Formula, Space group, Case, Theory, Remark, Result
MgPd2, Pnma, "r2SCAN structure, axes b < a < c", r2SCAN + spin-orbit coupling, -, "ballistic-limit conductance per cross-sectional area, current crossing the (001) plane 0.427 ×10¹⁵ S/m²; ballistic-limit conductance per cross-sectional area, current crossing the (100) plane 0.457 ×10¹⁵ S/m²; ballistic-limit conductance per cross-sectional area, current crossing the (010) plane 0.283 ×10¹⁵ S/m²; ballistic-limit conductance per cross-sectional area, current crossing the (110) plane 0.369 ×10¹⁵ S/m²; ballistic-limit conductance per cross-sectional area, current crossing the (101) plane 0.461 ×10¹⁵ S/m²; ballistic-limit conductance per cross-sectional area, current crossing the (011) plane 0.324 ×10¹⁵ S/m²"
bare Cu(111) surface, -, "reaction Ti(NMe2)4 → Ti(NMe2)3* + NMe2* (Ti(NMe2)4 = tetrakis(dimethylamido)titanium), 0.88 nm² cell", optB88-vdW//r2SCAN+rVV10, not checked against measurements, "reaction energy before product desorption, relative to the separated reactants, with the surface annealed -1.04 eV"
α-quartz SiO2, P3221, "As on Si's site next to a vacancy of O, net spin 0 μB at charge +1 and 1 μB at charge 0, in a metastable form at charge +1", HISS, such values missed their lab check, "ΔE_rel at q = +1, initial geometry q = 0 2.02 eV; Huang–Rhys factor for lattice relaxation after the charge-state change 0 → +1, evaluated in charge state +1 90; effective mode energy in charge state +1, one-dimensional +1/0 configuration coordinate 19 meV; ΔE_rel at q = 0, initial geometry q = +1 2.27 eV; Huang–Rhys factor for lattice relaxation after the charge-state change +1 → 0, evaluated in charge state 0 97; effective mode energy in charge state 0, one-dimensional +1/0 configuration coordinate 20 meV"
InGaZnO4 (R3m) containing 3.1×10²¹ cm⁻³ of Ta_In defects (25% of In sites), -, "crystal with Ga and Zn in separate layers, periodic array of neutral dopants, at the undoped r2SCAN lattice, no spin-orbit coupling", TASK on r2SCAN geometries, "not checked against measurements; dopant states pin the Fermi level, so the carrier count is an estimate", "ΔE on doping (lowest sublevel of the split CB edge, majority spin) -0.145 eV; spectral weight of the lowest sublevel of the split conduction band edge (majority spin) 83 %; majority-spin energy shift due to doping of the second-lowest-lying level of the split conduction band bottom 0.693 eV; spectral weight of the second-lowest level into which the conduction band edge splits (majority spin) 14 %"
H–Si bond scission of SiH* to H* + Si* over Mo(321), -, -, harmonic transition-state theory on RPBE//rev-vdW-DF2, -, "log10 of the forward rate constant in s⁻¹ at 200 °C 12.9; log10 of the forward rate constant in s⁻¹ at 300 °C 12.9; log10 of the forward rate constant in s⁻¹ at 400 °C 13.0; log10 of the reverse rate constant in s⁻¹ at 300 °C, per site at unit coverages 6.9"
reaction Rh(EtCp)(cod)(g) + 15 HCOOH(g) → Rh(s) + 30 CO(g) + 51/2 H2(g), -, "cod: 1,5-cyclooctadiene", rev-vdW-DF2, "this method missed its lab check, putting depositions too far uphill", electronic energy of reaction 38.03 eV; Gibbs free energy change at 200 °C for gaseous reactants and products each at 1 bar 5.03 eV; Gibbs free energy change at 300 °C for gaseous reactants and products each at 1 bar -0.47 eV; Gibbs free energy change at 400 °C for gaseous reactants and products each at 1 bar -6.00 eV
beta-Ga2O3, C2/m, "O self-interstitial adjacent to an Al-on-Ga substitution, charge -1, spin 1/2, on the Ga site with 6 O at a mean 2.00 Å, about C1 symmetry, nucleus: Ga with 5 O at 1.86 to 1.99 Å, 1.99 Å from the atom with the most spin", r2SCAN on HSE06 geometries, this charge is never the stable one, ⁶⁹Ga quadrupole coupling constant -16.1 MHz; net spin within the atom's Voronoi cell -0.009 electrons
the aqueous cleavage of the Hf-N bond of Hf(NH2)3-NHHf(NH2)3 (a cluster model of a nitrogen-rich nitride of Hf) by HCl, -, "3 further explicit waters, etchant at 1 mol/L, its parts already together, a path on which the metal first binds the new group", LC-ωPBE-D3(BJ)/SMD//B3LYP-D4, "this method missed its lab check; no saddle was found, so a constrained structure stands in for it; includes the metal's uptake of water; the metal may hold too few waters; forms with a further bridge, which can be much lower, were left out", G(TS2) − G(separated reactants) for the Hf–N bond-breaking step at 25 °C -413.9 kJ/mol
one Mg atom on a free-standing trigonal-prismatic (1H) MoTe2 monolayer missing one Te atom from its upper face, -, -, HSE06+rVV10 on r2SCAN+rVV10 geometries, not checked against measurements; assumes that the spin changes freely, "permeation barrier through the sheet from the upper side, relative to the adsorption site where the atom lands 3.34 eV; through-layer migration barrier for an atom landing on the lower face, relative to its landing site 1.41 eV"
gas-phase dissociation HfF(NMe2)⁺ → Hf(NMe2)⁺ + F, -, -, ωB97M-V//ωB97X-D3(BJ), not checked against measurements, dissociation energy D_0 6.12 eV
rock-salt VC, Fm-3m, -, rev-vdW-DF2, -, nearest-neighbor C-C distance 2.930 Å; shortest carbon-vanadium distance 2.072 Å; nearest-neighbor V-V distance 2.930 Å
Al, Fm-3m, diffusion of interstitial B, PBEsol + harmonic transition-state theory on rescaled r2SCAN geometries and vibrations, the same calculation in r2SCAN missed its lab check on diffusivities, "log10 of the diffusion coefficient in m²/s at 100 °C -17.5; log10 of the diffusion coefficient in m²/s at 400 °C -12.2; log10 of the diffusion coefficient in m²/s at 800 °C -9.7; activation energy for diffusion from the Arrhenius slope at 400 °C 0.88 eV; log10 D_0 (D_0 in m²/s, T = 400 °C) -5.6"
"La,Y-codoped m-ZrO2 (P21/c), 3.12% La and 3.12% Y per cation site, compensating V_O on 1.56% of O sites", -, "stress-free, one quasi-random Zr30LaYO63 cell", LDA, not checked against measurements, "smallest pseudocubic lattice constant 5.106 Å; pseudocubic lattice parameter b_pc, with a_pc ≤ b_pc ≤ c_pc 5.203 Å; length of the longest pseudocubic cell edge 5.256 Å"
Ge–Ge scission by F⁻ in aqueous media (germanium modeled as the GeH2(OH)–GeH3 cluster), -, "3 further explicit waters, etchant at 1 mol/L, associative path", LC-ωPBE-D3(BJ)/SMD//B3LYP-D4, this method missed its lab check; ωB97M-V's barriers for Ge and SiGe are far above those from measured etch rates, "maximum Gibbs energy rise from the reactants or any minimum to a later transition state at 25 °C 141.2 kJ/mol; log₁₀(k_TST/s⁻¹) per bond (25 °C, [etchant] = 1 M) -11.9"
reaction N2* → 2 N* on Ni/Si-terminated NiSi(010) (axes b < a < c), -, -, rev-vdW-DF2, a much lower path may exist, "breaking N–N bond length in the transition state 1.82 Å; abs(ν_imag) at the TS, rigid slab 409 1/cm; net Bader charge on the adsorbate in the activated complex -2.46 e; E_ZPE(TS) − E_ZPE(IS) -0.06 eV"
layered hexagonal (held flat) Al0.75Sc0.25N with B on 4.17% of the cation sites, -, "stress-free, one quasi-random Al34Sc12B2N48 cell", r2SCAN, not checked against measurements, total energy relative to the wurtzite structure 136.8 meV per formula unit
two-atom system of uncharged He and Y in free space, -, lowest electronic state found, scalar-relativistic r2SCAN, -, highest occupied molecular orbital energy at a separation of 0.7 Å -3.12 eV; highest occupied molecular orbital energy at a separation of 0.8 Å -2.97 eV; highest occupied molecular orbital energy at a separation of 0.9 Å -2.88 eV; highest occupied molecular orbital energy at a separation of 1 Å -3.93 eV; highest occupied molecular orbital energy at a separation of 1.1 Å -3.79 eV; highest occupied molecular orbital energy at a separation of 1.2 Å -3.65 eV
C3H6NO2⁻ binding to [In(H2O)6]³⁺ in water (giving [In(C3H7NO2)(OH)(H2O)4]²⁺ + H2O), -, "ligand, in any protonation state: β-alaninate", ωB97M-V/SMD//B3LYP-D4 with 12 explicit outer waters plus a DLPNO-CCSD(T) correction found without them, the same calculation in ωB97M-V/SMD missed its lab check; the method's mean absolute error on like measurements is 2.3 log units, log₁₀ K_bind (25 °C) 10.9
intermediate minimum along the reaction coordinate for Mo–O scission by HBr in the water-solvated MoO3 model cluster MoO2(OH)-OMoO2OH, -, "3 further explicit waters, etchant at 1 mol/L, its parts already together, a path on which the metal first binds the new group; at this point: with the bond whole and a new group other than water on the metal", ωB97M-V/SMD//B3LYP-D4, -, Wiberg index of the scissile Mo–O bond to the leaving group 0.81; IAO charge on the central Mo atom 1.79 e; leaving O atom charge (IAO) -0.80 e; Wiberg bond order (WBO) of the new molybdenum–bromine bond 0.61
zinc blende Ge0.5Si0.5, -, Ta-on-Ge substitution, DD-RSH-CAM, "unreliable, as a larger cell changes the relaxation energy greatly", "⟨ħω⟩ (e⁻ capture, initial q = 0) 30 meV"
bare GaN (10-10) substrate, -, "Hf atom (in Cl3Hf; bonded to 3 Cl, and to 2 N and Ga of the surface) of the adsorbed product of the step HfCl4 → HfCl3* + Cl*, coverage 1.01 per nm²", r2SCAN on r2SCAN+rVV10 geometries, the product may have lower forms, ground-state Bader charge of Hf 2.36 e
amorphous In-Ga-Zn oxide (In:Ga:Zn = 1:1:4), -, "O atom (neighbours Ga at 1.81 Å (which has 4 O), Zn at 1.94 Å (4 O), Ga at 1.98 Å (4 O); 2.94 Å from the defect) at an O vacancy (charge 0; the missing O was bonded to 1 In, 1 Ga and 2 Zn; nearest metals Ga at 1.6 Å, Zn at 1.7 Å, In at 2.4 Å, Zn at 2.6 Å and Zn at 3.3 Å), 1 eV broadening, energy scale calibrated to ZnO's measured peak", r2SCAN with half a core hole, such values missed their lab check; a learned potential made the glass, "E_onset (O K-edge, σ = 0.25 Mb) 531.60 eV; centre of gravity of the oxygen K-edge X-ray absorption spectrum over 528–548 eV 539.07 eV; 1st peak energy in O K-XANES (of 3 peaks) 533.8 eV; photon energy of O K-edge absorption peak 2 of 3 537.7 eV; energy position of peak 3 of 3 in the O K-edge absorption spectrum 545.3 eV"
GaP, -, "Na in an interstitial position, in the lowest form on its migration path", PBEsol, a rival form or path lies close; not checked against measurements, isotropic elastic dipole in charge state +1 with the Fermi level at the VBM (positive for lattice expansion) 8.4 eV
alpha′-Ag3In, Pm-3m, r2SCAN structure, HSE06, -, average Fermi velocity 15.2 ×10⁵ m/s
V + V system (two neutral atoms in free space), -, "lowest electronic state found, relative to the separate atoms", scalar-relativistic Hartree-Fock, not checked against measurements, interaction energy ΔE_int at 1.1 Å 39.15 eV; interaction energy ΔE_int at 1.2 Å 25.50 eV; interaction energy ΔE_int at 1.3 Å 17.37 eV; interaction energy ΔE_int at 1.4 Å 12.24 eV; interaction energy ΔE_int at 1.5 Å 8.953 eV; interaction energy ΔE_int at 1.6 Å 6.795 eV
interstitial H at the Σ9 (221)[1-10] symmetric tilt grain boundary in fluorite CoSi2, -, 0.79 solute atoms per nm², PBEsol + Landauer transport, the same calculation in r2SCAN missed its lab check on pure metals' clean boundaries; may not be converged, RA_doped − RA_clean 0.020 fΩ m²; specific resistance 1.91 fΩ m²; mean reflection coefficient for electrons 61.0 %; Landauer–Büttiker conductance per unit area 0.3195 ×10¹⁵ S/m²
Hf0.5Zr0.5O2 (polar orthorhombic Pca2₁) doped with Sc on 6.25% of the cation sublattice and charge-balanced by vacancies on 1.56% of O sites, -, "(001) film at 0% biaxial strain, one quasi-random Hf15Zr15Sc2O63 cell, uniform polarization reversal with the polar and spacer layers swapping roles", LDA, the same calculation in r2SCAN+rVV10 missed its lab check; real films switch at far lower fields, "intrinsic E_c from the steepest slope of the path (forward) 11.1 MV/cm; intrinsic coercive field from the maximum slope of the switching path, backward 10.2 MV/cm"
α-Al2O3, R-3c, "interstitial Rh, net spin 0 μB at charge +3 and 1 μB at charge +2, in a metastable form at charge +2", HISS, "from an extrapolated curve; such barriers missed their lab check, and real ones can be far lower", classical electron capture barrier at charge +3 from the configuration coordinate diagram 1.93 eV
amorphous ternary oxide containing gallium and zinc in a mole ratio of 1 to 5, -, "Zn atom (neighbours O at 1.83, 1.91 and 2.09 Å; nearest metal Ga at 2.79 Å; 1.91 Å from the defect) at an O vacancy (charge +1; the missing O was bonded to 1 Ga and 3 Zn; nearest metals Ga at 1.7 Å, Zn at 1.9 Å, Zn at 2.5 Å, Zn at 2.7 Å and Ga at 3.2 Å)", LAK on r2SCAN geometries, a learned potential made the glass; this form is never the stable one in HSE06, s-orbital spin population in the atom's PAW sphere 0.005 electrons; p component of the local spin magnetization in the PAW sphere 0.024 electrons; net spin of d character in the atom's projector augmented-wave sphere 0.023 electrons
amorphous In-Ga oxide (In:Ga = 3:1), -, "In atom (bonded to 6 O at 2.03 to 2.38 Å), defect-free, quenched sample 3", LAK on r2SCAN geometries, "such values missed their lab check, which had only other elements; a learned potential made the glass", indium-115 quadrupolar coupling C_Q -199 MHz
two-atom system of uncharged Sb and Hf in free space, -, "lowest electronic state found, spin-unrestricted", scalar-relativistic CCSD(T), unlike r2SCAN's, number of unpaired electrons (n_α − n_β) at r = 1.4 Å 1
bixbyite In2O3, Ia-3, "Co-on-In substitution, charge +1, spin 1/2, on the In site with 6 O at a mean 2.18 Å, about S6 symmetry, nucleus: O with 1 Co at 1.94 Å and 3 In at 2.22 to 2.27 Å, 1.94 Å from the atom with the most spin, mean of 6 alike", HSE06, -, smallest-magnitude principal value of the ¹⁷O hyperfine tensor -9.32 MHz; principal component of A(¹⁷O) with the second-largest magnitude -16.5 MHz; ¹⁷O principal hyperfine coupling constant (largest in magnitude) 19.9 MHz; core-polarization contribution to the ¹⁷O isotropic hyperfine coupling constant -8.06 MHz